{"formula": "ReIr4", "sg": "I4/m", "xc": "r²SCAN", "density [g/cm³]": 22.24, "energy above competing phases [meV/atom]": 57, "cohesive energy [eV/atom]": 7.26, "states at Fermi level [per eV per atom]": 0.79}
{"formula": "cadmium chloride", "sg": "#164", "xc": "r2SCAN+rVV10, averaged at 300 K", "mean hole mass [mₑ]": 2.33}
{"formula": "Y₃Ru₄Al₁₂", "sg": "#194", "xc": "r²SCAN", "bulk modulus [GPa]": 131}
{"formula": "MgZn₁₃P₄Se₈", "sg": "#111", "xc": "r2SCAN+rVV10", "shear modulus [GPa]": 36, "Young's modulus [GPa]": 92}